HISS gives Zn on Hf's site near the interface of amorphous HfO2 on amorphous InGa3Zn2O8 (5.6 Å into the amorphous HfO2 from interface 2, at a site bonded to 7 O) (remark: one site in one model; a metastable level in HSE06; includes a wider rearrangement of the stack; involves a charge at which the stack's own anions bond to each other; not converged with the cell's size; the same calculation in HSE06 missed its lab check) a transition level above valence band of amorphous InGa3Zn2O8 (0/-1) of 2.20 eV.